Simulation summary

MS1 predicts that Al substituting for Co (next to 8 Co, 2 Nb and 2 W) in TiNbWCo9 (Amm2) (1 in 18) (remark: doubtful: it includes the strain energy of another functional's geometry) has an energy of substitution of -0.23 eV.

PBEsol predicts that the point defect Cd_Mg in MgLaNi2As2 (C2/m) (1/4 substitution) has an energy of substitution of 1.27 eV.

PBEsol predicts that the point defect Mn_Mo in MoAl5 (P6322) (1/6 substitution) has an energy of substitution of 0.81 eV.

LDA gives the point defect Bi_As in BaZrAs2O8 (P-3) (1/6 substitution) (remark: doubtful: it includes the strain energy of another functional's geometry) an energy of substitution of 3.65 eV.

r²SCAN+rVV10 gives S substituting for O (site 1 of 2) in CaNi4O8 (R-3m) (1 in 16) (remark: doubtful: it includes the strain energy of another functional's geometry) an energy of substitution of 1.07 eV.

r2SCAN predicts that Zn substituting for Mn in YMn3Al4O12 (Im-3) (1 in 6) (remark: not the ground state) has an energy of substitution of 2.88 eV.

rVV10 gives the point defect Mg_Zn in wurtzite zinc telluride (P63mc) (1/18 substitution) (remark: doubtful: it includes the strain energy of another functional's geometry) an energy of substitution of -0.79 eV.

r2SCAN predicts that the point defect Zr_Nb in niobium digermanide (P3212) (1/9 substitution) has an energy of substitution of -0.61 eV.

HSE06 gives the point defect Sr_Ba in BaPt2In (P63/mmc) (1/8 substitution) an energy of substitution of 0.08 eV.

rVV10 gives the point defect Cl_Br in CuAs7PS7Br (P21/c) (1/4 substitution) an energy of substitution of -0.25 eV.

HSE06 gives Cd substituting for Pt in NbPt2 (Immm) (1 in 18) (remark: doubtful) an energy of substitution of 1.41 eV.

r²SCAN+rVV10 gives the point defect Cl_Se (site 3 of 3) in TaPtSSe3 (P3m1) (1/12 substitution) an energy of substitution of 0.24 eV.

MACE-MPA-0 (machine-learned potential) predicts that the point defect Nb_Ge in copper germanium telluride (Cm) (1/5 substitution) has an energy of substitution of 0.12 eV.

r²SCAN+D3(BJ) predicts that the point defect Bi_Se (next to 3 Hf) in HfZrSe2Te2 (P-3m1) (1/16 substitution) has an energy of substitution of 2.79 eV.

MACE-MPA-0 (machine-learned potential) gives P substituting for N (site 3 of 3) in Hf3Zr2TiN6 (P-3m1) (1 in 24) an energy of substitution of 2.42 eV.

r²SCAN+SOC gives Sn substituting for Si (site 1 of 6) in PdNi2Si3 (P4mm) (1 in 24) (remark: doubtful: it includes the strain energy of another functional's geometry) an energy of substitution of 1.25 eV.